First-principles data

LuCo4In (F-43m); r2SCAN; volume 14.4 Å³ per atom
Nb3Co3Ni17P6 (R3m); r2SCAN; energy of formation -0.44 eV per atom
ZnGaSe2 (P3m1); r2SCAN+D4; net moment 0.00 μB per atom
PaSi3 (Pm-3m); r2SCAN; net moment 0.00 μB per atom